Computed values

orthorhombic Sn3AgAu4 (space group Pmm2), +2% uniaxial strain along [001], other dimensions held by PBEsol -> lowest optical phonon at the zone centre (negative if imaginary) 25.82 cm⁻¹
monoclinic ScYGe2O7 (space group C2) by r2SCAN -> lowest optical phonon at the zone centre (negative if imaginary) 91.51 cm⁻¹
tetragonal Ga5As3Sb2 (space group I-4m2) by PBEsol -> lowest optical phonon at the zone centre (negative if imaginary) 44.78 cm⁻¹, mean lattice thermal conductivity at 300 K 16.59 W/(m K), lattice thermal conductivity across the c axis at 300 K 18.87 W/(m K), mean lattice thermal conductivity at 300 K with a single isotope of each element 16.87 W/(m K)
rhombohedral ZnPt3CaSr (space group R3m) by r2SCAN -> lowest optical phonon at the zone centre (negative if imaginary) 75.02 cm⁻¹
V4In3 (space group P6/mmm) by HSE03 (remark: not the ground state; doubtful) -> lowest optical phonon at the zone centre (negative if imaginary) -120.2 cm⁻¹
monoclinic AlGa3N3As (space group Pm), +2.4% biaxial strain in the (001) plane, other dimensions held by PBEsol -> lowest optical phonon at the zone centre (negative if imaginary) 69.64 cm⁻¹
cubic InPdRuLi (space group F-43m) by HISS+SOC -> lowest optical phonon at the zone centre (negative if imaginary) 166.4 cm⁻¹
BaMgPd2Cd2 (space group P-3m1), on the lattice of BaMgPd2Zn2 by PET-OMAD-S (machine-learned potential) -> lowest optical phonon at the zone centre (negative if imaginary) 39.01 cm⁻¹
MnFe2Pt (space group R-3m) by r2SCAN (remark: not the ground state) -> lowest optical phonon at the zone centre (negative if imaginary) 75.14 cm⁻¹
monoclinic copper germanium sulfide, -0.8% uniaxial strain along [001] by PET-MAD-S 1.6 (machine-learned potential) -> lowest optical phonon at the zone centre (negative if imaginary) 60.47 cm⁻¹
tetragonal Hg3BeS4 (space group I-42m), -0.5% biaxial strain in the (001) plane by PBEsol -> lowest optical phonon at the zone centre (negative if imaginary) 29.63 cm⁻¹
tetragonal Pt3Ta2 (space group I4/mmm) by r2SCAN -> lowest optical phonon at the zone centre (negative if imaginary) 40.65 cm⁻¹
orthorhombic Sr3BaSiGe3 (space group Pmm2) by r2SCAN -> lowest optical phonon at the zone centre (negative if imaginary) 44.93 cm⁻¹
monoclinic HgCu2SiSeS2Te (space group Cm), -1.5% uniaxial strain along [100] by r2SCAN -> lowest optical phonon at the zone centre (negative if imaginary) 20.05 cm⁻¹
rhombohedral PbIn2SrCl6 (space group R3) by HSE06 -> lowest optical phonon at the zone centre (negative if imaginary) 32.63 cm⁻¹
cubic InAg2 (space group Fd-3m) by HISS -> lowest optical phonon at the zone centre (negative if imaginary) -47.10 cm⁻¹
YZr3Al8 (space group P3m1) by PBEsol -> lowest optical phonon at the zone centre (negative if imaginary) 126.0 cm⁻¹, resistivity from phonons at 300 K (in the basal plane) 33.40 μΩ cm, resistivity from phonons at 300 K (along c) 35.70 μΩ cm, electron-phonon coupling constant λ 0.162, electrons' mean free path at 300 K 8.643 nm
AuSn2 (space group Pnnm), +4.5% biaxial strain in the (010) plane by PET-OMat-S (machine-learned potential) (remark: doubtful: it relaxed to a cell whose proportions differ from the given one's by over 8%) -> lowest optical phonon at the zone centre (negative if imaginary) 15.82 cm⁻¹
tetragonal GaAlFe6Si4 (space group I4/mmm), +3% uniaxial strain along [001], other dimensions held by r2SCAN -> lowest optical phonon at the zone centre (negative if imaginary) 138.4 cm⁻¹
rhombohedral W6Ti (space group R-3m) by PBEsol -> lowest optical phonon at the zone centre (negative if imaginary) 135.3 cm⁻¹, resistivity from phonons at 300 K (in the basal plane) 4.710 μΩ cm, resistivity from phonons at 300 K (along c) 5.746 μΩ cm, electron-phonon coupling constant λ 0.176, electrons' mean free path at 300 K 21.85 nm
BeZn2STe2 (space group P63mc), +3% biaxial strain in the (11-20) plane, other dimensions held by PBEsol -> lowest optical phonon at the zone centre (negative if imaginary) 29.90 cm⁻¹
trigonal InMoTaC (space group P-3m1) by MACE-MPA-0 (machine-learned potential) -> lowest optical phonon at the zone centre (negative if imaginary) 49.96 cm⁻¹
LiRhF4 (space group Cmmm), +2.4% uniaxial strain along [010] by LDA -> lowest optical phonon at the zone centre (negative if imaginary) 27.87 cm⁻¹
tetragonal AlCuNi2 (space group I4/mmm), +1% biaxial strain in the (001) plane by PET-OMat-S (machine-learned potential) -> lowest optical phonon at the zone centre (negative if imaginary) 186.9 cm⁻¹